Computed values

compound	symmetry	functional	remark	energy of mixing ΔE_mix (reference states: TaFeSb and TaFeBi, both in space group F-43m) [meV per atom]
Ta2Fe2BiSb	P-4m2	LDA	doubtful: it includes the strain energy of another functional's geometry	5.067